First-principles data

rock-salt indium monophosphide (at 1 GPa) was studied in DFT (r2SCAN), where its bulk modulus equals 89 GPa. Experimentally, InP (NaCl, Fm-3m) has a bulk modulus of 130 GPa (high-pressure phase, extrapolated to zero pressure, ADXD).